When a (001) slab of YbNi₄P₂ (No. 136) (8.8 Å thick film) is calculated with DFT-r2SCAN, the surface energy γ is 1.9 J m-2.

We ran MACE-MPA-0 (machine-learned potential) on Cu8GaSi2 (Immm) and found that its bulk modulus B is 124 GPa.

When ordered In₀.₈Ga₀.₂N (No. 44) is calculated with DFT-PBEsol, the Debye temperature from elastic constants is 403.9 K.

We ran DFT-HSE06 on SrAg₂S₂ (No. 164) and found that its electron effective mass m* is 0.21 mₑ.

When the neutral point defect V(Hf) (site 2 of 2) in Hf₂TiC₃ (No. 164) (48-atom supercell) is calculated with r²SCAN+rVV10, the density of states N(E) averaged over approximately EF ± 0.4 eV is 0.240 states/eV per atom.

We ran DFT-HSE06 on the point defect Zn(Hg) (site 2 of 3) in CdHgSeTe (No. 1) (1 out of 9) and found that its calculated widest band gap in the vicinity of the Fermi level is 0.561 eV and its calculated energy separation between the highest filled and lowest empty states is 0.561 eV.

We ran r²SCAN+rVV10 on YScRuAg (No. 99) and found that its density of states N(E) averaged over approximately EF ± 0.2 eV is 0.558 states/eV per atom.

We ran DFT-PBEsol on the point defect Cr(Sn) in Ba₃Sn₂O₇ (No. 139) (1 out of 4) and found that its energy of substitution is -0.2 eV.

We ran DFT-HSE06 on the (10-10) surface of Y3Ni2CuAl3 (P-62m) (6.0 Å film) and found that its calculated bandgap energy is 0.0 eV.

We ran DFT-HSE06 on a (100) slab of MoRu₄Al₃ (No. 139) (8.5 Å thick film) and found that its calculated bandgap energy is 0.0 eV.

When the point defect Ta(Zr) in ZrPd₅As (No. 123) (1 out of 4) is calculated with mBEEF, the density of states N(E) averaged over approximately EF ± 0.4 eV is 0.418 states/eV per atom.

We ran DFT-PBEsol on the neutral point defect V(La) (8-fold site) in La₃In₃Ga (No. 2) (28-atom supercell) and found that its density of states N(E) averaged over approximately EF ± 0.4 eV is 0.889 states/eV per atom.

We ran r²SCAN+rVV10 on a (100) slab of BeCdSn₂As₄ (No. 82) (14.5 Å thick film) and found that its IP is 4.9 eV.

We ran DFT-PBEsol on a (110) slab of MgPdAu₆ (No. 69) (9.3 Å thick film) and found that its work function φ is 5.0 eV.

When the neutral point defect V(Ga) (site 1 of 3) in Sc₄PdGa₃ (No. 25) (vs. pure elements, 32 atoms/cell) is calculated with GAM (remark: doubtful: it includes the strain energy of another functional's geometry), the defect formation energy is 1.9 eV.

We ran DFT-r2SCAN on the (100) surface of La2SbTe3 (P4/nmm) (8.8 Å film) and found that its mean nearest-neighbour distance is 3.120 angstrom, its film thickness (nucleus to nucleus) is 7.275 angstrom and its minimum atomic pair distance r_min is 2.957 angstrom.

When a (110) slab of chalcopyrite zinc germanium nitride (6.4 Å thick film) is calculated with DFT-r2SCAN, the surface energy γ is 1.9 J m-2.

When a sheet of TiSnSe4 (C2/m) (1 layer) is calculated with DFT (LDA), the density of states N(E) averaged over approximately EF ± 0.2 eV is 0.244 states/eV per atom.

We ran DFT-HSE06 on the point defect Re(Zn) in zinc telluride (No. 216) (1 out of 16) and found that its calculated energy separation between the highest filled and lowest empty states is 0.117 eV, its net spin magnetic moment per cell is 1 Bohr magnetons and its largest atomic spin magnetic moment is 0.723 Bohr magnetons.

We ran DFT-HSE06 on hexagonal WSi2 (P6222) and found that its calculated widest band gap in the vicinity of the Fermi level is 0.469 eV and its calculated energy separation between the highest filled and lowest empty states is 0.469 eV. Experiment gives WSi2 (hexagonal, P6222) a band gap of 0.4 eV (film, from temperature dependence of resistivity, resistivity versus temperature).

We ran r²SCAN+rVV10 on Y2BiSbO8 (Cmmm) and found that its hole conductivity effective mass (directional harmonic mean) is 2.011 mₑ.

When the (001) surface of Rh2Zn (I4/mmm) (21.9 Å film) is calculated with v2-sregTM, the work function φ is 5.2 eV.

We ran r²SCAN+D4 on silver indium selenide (No. 166) and found that its calculated energy separation between the highest filled and lowest empty states is 0.000 eV.

We ran rVV10 on a free-standing 2D crystal of VSn₂S₆ (No. 148) (1 layer thick) (remark: doubtful: the cells may differ in a second way, such as a distortion that only some of them made, so their differences needn't come from the stated change) and found that its energy of cleavage is 0.4 J m-2.

We ran DFT-PBEsol on Sb substituting for Te in K3TaSeTe3 (R3m) (1 in 12) and found that its energy of substitution is 2.1 eV.

When a (110) slab of Ta₂Nb₅ (No. 139) (9.3 Å thick film) is calculated with DFT-r2SCAN, the surface energy γ is 2.3 J m-2.

We ran SevenNet-l3i5 (machine-learned potential) on the point defect As(N) in MgZr₃N (No. 47) (1 out of 6) and found that its energy of substitution is 3.4 eV.

We ran DFT-HSE06 on the point defect Sb(Sn) in Cu₃Sn₂Bi (No. 194) (1 out of 12) and found that its density of states N(E) averaged over approximately EF ± 0.4 eV is 0.353 states/eV per atom.

When the point defect Ta(W) in K₂WO₃S (No. 2) (1 out of 4) is calculated with ωB97X, the calculated energy separation between the highest filled and lowest empty states is 7.504 eV, the net spin magnetic moment per cell is 1 Bohr magnetons and the largest atomic spin magnetic moment is 0.377 Bohr magnetons.

We ran DFT (LDA) on filled skutterudite YFe₄P₁₂ (remark: doubtful: it includes the strain energy of another functional's geometry) and found that its ΔHf is -0.8 eV/atom.

We ran PET-OMat-S (machine-learned potential) on Ir₁₄PtAl₃ (No. 65) (middle pair) and found that its pair binding energy (negative = bound) is -0.004 eV.

When Si substituting for C (next to 3 Hf and 3 Zr) in Hf3ZrC2N2 (R3m) (1 in 8) is calculated with DFT-HSE06, the density of states N(E) averaged over approximately EF ± 0.4 eV is 0.201 states/eV per atom.